Calculated properties

r2SCAN run on Pb2AlTaO6 (Fm-3m) finished: B0 = 192 GPa
r2SCAN run on Ni4MnZr (F-43m) finished: B0 = 182 GPa
r2SCAN run on AuFeB (Cmcm) finished: B0 = 181 GPa
r2SCAN run on Ca2TaSbO7 (Imma) finished: B0 = 165 GPa
r2SCAN run on GaIn2As3 (P3m1) finished: B0 = 61 GPa
r2SCAN run on Nb4TiS4 (P-1) finished: B0 = 129 GPa
r2SCAN run on MnGd16Si7O40 (P1) finished: B0 = 133 GPa
r2SCAN run on ilmenite-type cadmium titanium oxide finished: B0 = 171 GPa [lab value: CdTiO3 (perovskite, Pnma): bulk modulus 212 GPa (adiabatic aggregate value)]